DFT results

Q: What does r²SCAN+rVV10 give for Al2B4N5As in Cm (remark: doubtful: the cells may differ in a second way, such as a distortion that only some of them made, so their differences needn't come from the stated change)?
A: The ΔE_f is -0.74 eV atom⁻¹.

Task: estimate the DFT (PBEsol) result for Ti2NbVO8 in Pmmm (-2% biaxial strain in the (100) plane).
Answer: maximum distance from O to its first-shell neighbors 1.978 angstrom and perpendicular strain ε_⊥ along the (100) normal 1.647 %

Q: What does DFT (PBE) give for GaAlAs2 in C222?
A: The maximum distance from As to its first-shell neighbors is 2.499 angstrom.

Task: estimate the DFT (r2SCAN) result for Zn4SiGe3N8 in P1 (+2.4% uniaxial strain along [010]).
Answer: direction-averaged hole mass m_h (harmonic mean) 0.982 m₀, elastic strain energy 4.136 meV per atom and uniaxial tensile stress (negative in compression) 4.780 GPa

Task: estimate the DFT (PBE) result for a two-dimensional (2D) nanosheet of GeSe (+1.6% uniaxial strain in its plane, at right angles to a shortest lattice vector) (remark: doubtful).
Answer: ionisation energy 6.04 eV

Q: What does DFT (PBEsol) give for Ta2Cr2TiC5 in I4/mmm?
A: The ΔE_f is -0.35 eV atom⁻¹.

Q: What does PET-MAD-S 1.6 (machine-learned potential) give for ScBiO3 in Cc (-3.6% biaxial strain in the (100) plane) (remark: doubtful)?
A: The elastic strain energy is 22.15 meV per atom and the average in-plane stress (σ_xx + σ_yy)/2 (tensile > 0) is -7.556 GPa.

Task: estimate the PET-MAD-S 1.6 (machine-learned potential) result for Al2PSb in R3m (+1.6% biaxial strain in the (0001) plane, other dimensions held).
Answer: lowest q = 0 optical phonon frequency ν_opt (minus sign if imaginary) 77.15 1/cm

Task: estimate the DFT (PBE) result for In4GaAlP6 in Cm.
Answer: ΔE_f -0.33 eV atom⁻¹

Q: What does SevenNet-l3i5 (machine-learned potential) give for BaTaAsO2 in P4/mmm?
A: The Hill-averaged shear modulus G_H is 66.07 GPa, the aggregate Young's modulus Y (VRH) is 170.0 GPa, the elastic constant C11 is 268.9 GPa, the elastic constant C12 is 142.7 GPa, the elastic constant C13 is 35.99 GPa and the elastic constant C33 is 247.4 GPa.

Task: estimate the AM05 result for B4As3Sb in Cm (-2% biaxial strain in the (001) plane).
Answer: elastic strain energy 11.39 meV per atom and average in-plane stress (σ_xx + σ_yy)/2 (tensile > 0) -6.421 GPa

Q: What does optB88-vdW give for Heusler MnNi2Ge in Fm-3m (+3% uniaxial strain along [001], other dimensions held)?
A: The net magnetization is 0.95 μB per atom.